Computed values

ordered In₀.₁₂₅Al₀.₈₇₅N (space group Cm), interstitial Zn (Znᵢ), ordered alloy
functional: DFT-r2SCAN
remark: this charge state isn't settled
distance from the Zn atom to its nearest neighbour, N (charge +2): 1.91 Å
distance from the Zn atom to its nearest neighbour, N (charge +1): 1.91 Å
distance from the Zn atom to its nearest neighbour, N (charge 0): 1.87 Å

alpha-Si3N4 (space group P31c), interstitial Zn
functional: DD-RSH-CAM
distance from the Zn atom to its nearest neighbour, N (charge +2): 2.15 Å
distance from the Zn atom to its nearest neighbour, N (charge +1): 2.15 Å
distance from the Zn atom to its nearest neighbour, N (charge 0): 2.42 Å

anosovite-type tritantalum pentanitride, Ta-site Zn (ZnTa), 8f Wyckoff site, 6 N neighbours, mean distance 2.09 Å
functional: DFT-HSE06
remark: this charge state isn't settled
distance from the Zn atom to its nearest neighbour, N (charge +1): 1.96 Å
displacement of the Zn atom from the lattice site (charge +1): 0.28 Å
distance from the Zn atom to its nearest neighbour, N (charge 0): 1.96 Å
displacement of the Zn atom from the lattice site (charge 0): 0.25 Å
distance from the Zn atom to its nearest neighbour, N (charge -3): 1.96 Å
displacement of the Zn atom from the lattice site (charge -3): 0.12 Å